Calculated properties

At the r2SCAN level, DyOs<sub>2</sub> (P6<sub>3</sub>/mmc, #194) (remark: 4f levels left out) shows a computed band-gap energy of 0.0 eV.
According to r2SCAN shifted to the HSE06 gap, KZnRhF<sub>6</sub> (Imma, #74) has a direct optical absorption onset E<sub>onset</sub> at 1 μm⁻¹ of 3.96 eV, a computed optical absorption onset relative to E<sub>g</sub> of 0.27 eV, a direct optical absorption onset E<sub>onset</sub> at 10 μm⁻¹ of 4.32 eV, an α at 589 nm (direct transitions only) of 0.00 per μm and a η<sub>max</sub> of an ideal 0.5 μm thick solar cell (direct transitions only) of 0.0 %.
According to r2SCAN, AuTi<sub>4</sub>N<sub>2</sub>S (P-6m2, #187) has a S NQCC (absolute value) of 5.60 MHz and a highest pure quadrupole resonance frequency of sulfur of 2.80 MHz.
At the r2SCAN+rVV10 level, CuV<sub>2</sub>Te<sub>4</sub> (Fd-3m, #227) shows a tellurium 5p occupation number per atom of 4.5 and a mean energy of the filled tellurium 5p states measured from the Fermi level of -2.77 eV.
According to r2SCAN, Mg<sub>4</sub>NiAu<sub>3</sub> (P4/mmm, #123) has an imaginary part of the interband dielectric function at 3 eV of 5.2 and an imaginary part of the interband dielectric function at 5 eV of 2.7.
According to r2SCAN+rVV10, C<sub>14</sub>H<sub>13</sub>BrHgI<sub>2</sub>N<sub>4</sub> (P-1, #2) has an average QTAIM atomic volume of Hg of 26.0 Å3, an average QTAIM atomic volume of C of 10.2 Å3, an average QTAIM atomic volume of N of 12.3 Å3, an average QTAIM atomic volume of H of 6.6 Å3, an average QTAIM atomic volume of I of 52.9 Å3 and an average QTAIM atomic volume of Br of 35.4 Å3.
At the r2SCAN level, SrFe2OSe2 (Pmmn) shows a ratio of bulk to shear moduli (K/G) of 1.98, a v<sub>l</sub> of 4.18 km/s, a S-wave velocity V<sub>S</sub> of 2.30 km/s, a Debye-averaged speed of sound of 2.56 km/s, a Debye temperature (Θ<sub>D</sub>) of 278 K and a minimal lattice thermal conductivity (k<sub>min</sub>) of 0.65 W/m·K.
At the r2SCAN+rVV10 shifted to the HSE06 gap level, Rb<sub>2</sub>LaScS<sub>4</sub> (P2/m, #10) shows a n(589 nm, E ⊥ ab) of 2.22, an index of refraction along b at a wavelength of 589 nm of 2.37 and a n<sub>a</sub>(589 nm) of 2.38.
According to r2SCAN+rVV10, NaPaNpSe<sub>4</sub> (Imma, #74) has a mean net atomic charge of Na from Bader analysis of 0.86 e, a mean net atomic charge of Pa from Bader analysis of 2.12 e, a mean net atomic charge of Np from Bader analysis of 1.82 e and a mean net atomic charge of Se from Bader analysis of -1.20 e.
At the r2SCAN level, La<sub>2</sub>MgIr<sub>4</sub>Sb<sub>3</sub> (P-4m2, #115) shows a DOS at the Fermi level (SOC included) of 0.43 per eV per atom.
According to r2SCAN, Pd<sub>4</sub>Au<sub>3</sub>Zn (I4/mmm, #139) has a Drude plasma energy ħΩ_p of 5.22 eV, a Fermi-surface rms average of v<sub>F</sub> of 5.71 ×10⁵ m/s, a figure of merit ρ<sub>0λ</sub> of 12.4 ×10⁻¹⁶ Ω m², a minimum plasma frequency of 5.03 eV, a largest principal plasma frequency of 5.32 eV and a ρλ product along the best axis of 11.8 ×10⁻¹⁶ Ω m².
According to r2SCAN, Fe<sub>3</sub>Ga (Pm-3n, #223) has a Drude plasma energy ħΩ_p of 6.27 eV, a Fermi-surface rms average of v<sub>F</sub> of 5.89 ×10⁵ m/s, a figure of merit ρ<sub>0λ</sub> of 9.02 ×10⁻¹⁶ Ω m² and a transport spin polarisation of 73 %.